At the SCC-DFTB (tight binding) level, the fcc Ag (001) surface (slab thickness = 10.1 Å) shows a surface energy of 1.2 J/m2. Experiment gives Ag (Fm-3m) a mean surface energy of 1.1 J/m² (at the melting point).